Computed values

Calculations on the (0001) surface of ScPd2In2 (space group P-3m1) (16.4 Å film) with GGA-PBEsol yield a surface energy of 1.09 J/m2.
Calculations on the (10-10) face of rhombohedral intermetallic WCo (space group R-3m) (5.4 Å thick) with MACE-MPA-0 (machine-learned potential) yield a surface energy of 2.45 J/m2.
Calculations on the (101) surface of Mg4GaSn (space group P4/mmm) (7.6 Å film) with HSE (remark: doubtful: it includes the strain energy of another functional's geometry) yield a surface energy of 0.59 J/m2.
With PET-MAD-S 1.6 (machine-learned potential), we obtain for the (100) face of tetragonal strontium platinum copper arsenide (SrPtCuAs2) (space group P4/nmm) (4.3 Å thick) a surface energy of 0.70 J/m2.
With AM05, we obtain for the (100) surface of Sr2Pt2In (space group C2/c) (14.9 Å film) (remark: doubtful: it includes the strain energy of another functional's geometry) a surface energy of 1.04 J/m2.
With vdW-DF, we obtain for the (010) surface of Nb5Ge (space group Cmmm) (20.3 Å film) (remark: doubtful: it includes the strain energy of another functional's geometry) a surface energy of 2.50 J/m2.
Calculations on the (10-10) face of hexagonal intermetallic Y3PtPd2Sn3 (space group P-62m) (19.3 Å thick) with GGA-PBEsol yield a surface energy of 1.43 J/m2.
Calculations on the (010) face of orthorhombic intermetallic IrIn3 (space group Pnma) (4.2 Å thick) with GGA-PBEsol yield a surface energy of 1.07 J/m2.
With mBEEF, we obtain for the (100) face of tetragonal KLi2SbSe4 (space group I-42m) (3.5 Å thick) (remark: doubtful: it includes the strain energy of another functional's geometry) a surface energy of 0.25 J/m2.
Calculations on the (010) face of orthorhombic intermetallic CoPt2Cu4 (space group Immm) (3.6 Å thick) with PET-OMat-S (machine-learned potential) yield a surface energy of 1.71 J/m2.
Calculations on the (110) face of cubic intermetallic MgRhNiIn (space group F-43m) (6.6 Å thick) with r²SCAN yield a surface energy of 1.39 J/m2.
Calculations on the (001) face of orthorhombic SrHN (space group Cmcm) (13.6 Å thick) with HISS (remark: doubtful: it includes the strain energy of another functional's geometry) yield a surface energy of 0.34 J/m2.
Calculations on the (100) surface of SrAg2SbAs (space group P4/nmm) (9.2 Å film) with HISS (remark: doubtful: it includes the strain energy of another functional's geometry) yield a surface energy of 0.64 J/m2.
With HSE, we obtain for the (10-10) surface of BaRh2Sb (space group R-3m) (5.2 Å film) (remark: doubtful: it includes the strain energy of another functional's geometry) a surface energy of 0.87 J/m2.
With r2SCAN+SOC, we obtain for the (100) surface of BeZnSn2As4 (space group I-4) (5.7 Å film) (remark: doubtful: it includes the strain energy of another functional's geometry) a surface energy of 0.84 J/m2.
With PET-MAD-S 1.6 (machine-learned potential), we obtain for the (001) surface of Au5Ag2 (space group C2/c) (11.2 Å film) a surface energy of 1.01 J/m2.